First-principles data

[LDA (VWN)] GeP (space group P-6m2, no. 187) (remark: doubtful: it includes the strain energy of another functional's geometry): relative energy E_rel (reference: P-3m1 structure) = 210.9 meV per atom